Computed values

Crystal	Space group	System	Theory	Result
AgCaSb	#187	-	PBEsol	average DOS within approximately ±0.2 eV of the Fermi level 0.205 states/eV per atom; Hill shear modulus 27.40 GPa; aggregate Young's modulus Y (VRH) 69.52 GPa; single-crystal elastic constant C11 124.3 GPa; single-crystal elastic constant C12 59.61 GPa; single-crystal elastic constant C13 25.13 GPa
CPbV3	#63	P = 4 GPa	r2SCAN	average DOS within approximately ±0.2 eV of the Fermi level 0.604 states/eV per atom